Compound & Space group & System & Functional & Remark & Activation energy for net-transport (non-tracer) diffusion of Ti along the c axis at 300 °C [eV] & lg D of Ti parallel to c at 100 °C, mass-transport diffusivity rather than tracer diffusivity, D in cm² s⁻¹ & lg D of Ti parallel to c at 300 °C, mass-transport diffusivity rather than tracer diffusivity, D in cm² s⁻¹ & lg D of Ti parallel to c at 400 °C, mass-transport diffusivity rather than tracer diffusivity, D in cm² s⁻¹ \\
\hline
titanium disilicide & Cmcm & Si-rich by 0.2 at.% & PBEsol + transition-state theory with r²SCAN vibrations & the same calculation in r2SCAN missed its lab check on diffusion in compounds; leaves out a mechanism that could be faster; a lower path may exist & 3.86 & -52.5 & -34.3 & -29.3 \\